We ran DFT (r2SCAN) on the (10-10) K2AgVCl6 surface in P-3m1 (film thickness 11.9 Å) and found that its electron affinity is 4.5 eV. We ran WC on the (010) PbN3Br surface in Pnma (film thickness 8.4 Å) and found that its electron affinity is 3.3 eV. When the (110) surface of Er2Si2O7 in C2/m (5.3 Å film) is calculated with hybrid DFT (HSE06), the electron affinity is 2.2 eV. We ran HISS on the (10-10) Na3Ba3PBi2 surface in P-62m (film thickness 14.5 Å) and found that its electron affinity is 2.3 eV. When the (010) Li3SbNi2O6 surface in C2/m (film thickness 13.4 Å) is calculated with DFT (r2SCAN), the electron affinity is 3.5 eV. We ran vdW-DF-C09 on the (110) SnGe5 surface in Cmc2_1 (H-terminated 12.3 Å slab) and found that its electron affinity is 3.5 eV. We ran DFT (r2SCAN) on the (100) ordered Mg0.75Zn0.25O surface in P4/nmm (film thickness 6.0 Å) and found that its electron affinity is 2.9 eV. We ran HLE16 on an ultrathin sheet of AgC4N3 in Ima2 (1L nanosheet) and found that its electron affinity is 3.7 eV. When the (11-20) ordered Mg0.5Zn0.5S surface in P3m1 (film thickness 9.7 Å) is calculated with hybrid DFT (HSE06), the electron affinity is 2.9 eV. We ran HSEsol on the (001) surface of Sc2InN3 in Cmcm (9.1 Å film) and found that its electron affinity is 2.1 eV. We ran PBEsol+SOC on the (001) CoSeS surface in P2_13 (film thickness 5.6 Å) and found that its electron affinity is 4.6 eV. We ran r2SCAN+D3(BJ) on an ultrathin sheet of TiS3 in Cmcm (1L nanosheet) and found that its electron affinity is 5.0 eV. When the (100) NaCoNi2O6 surface in C2/m (film thickness 9.3 Å) is calculated with HSE12s, the electron affinity is 6.5 eV. We ran HSEsol on a (0001)-cut slab of Ge3N4 (around 8 angstroms thick, outermost nitrogen swapped out for antimony) and found that its electron affinity is 4.4 eV. We ran hybrid DFT (HSE06) on the (100) surface of K2NaNbO4 in I-4 (8.6 Å film) and found that its electron affinity is 1.0 eV. When the (100) surface of LaS2 in Pnma (12.1 Å film) is calculated with HISS, the electron affinity is 3.3 eV. We ran DFT (LDA) on the (10-11) SrAg2Te2 surface in P-3m1 (film thickness 14.2 Å) and found that its electron affinity is 3.3 eV. We ran DFT (LDA) on the (101) surface of Pb2SSe in P4/nmm (12.3 Å film) and found that its electron affinity is 4.1 eV. When an ultrathin sheet of GeBi2S4 in R-3m (1L nanosheet) is calculated with optB86b-vdW, the electron affinity is 5.3 eV. When the (11-20) surface of MgCd2SSe2 in P3m1 (3.9 Å film) is calculated with DFT (r2SCAN), the electron affinity is 3.7 eV. When the (110) Lu4Hf3O12 surface in P-1 (film thickness 7.8 Å) is calculated with hybrid DFT (HSE06), the electron affinity is 1.8 eV. We ran DFT (r2SCAN) on the (11-20) CsLiTiF6 surface in P312 (film thickness 10.6 Å) and found that its electron affinity is 4.3 eV. We ran DFT (r2SCAN) on the (100) SmSF surface in P4/nmm (film thickness 3.9 Å) and found that its electron affinity is 5.9 eV. We ran hybrid DFT (HSE06) on the (001) ordered Ge0.6Si0.4 surface in I4_1/amd (H-terminated 20.9 Å slab) and found that its electron affinity is 3.5 eV.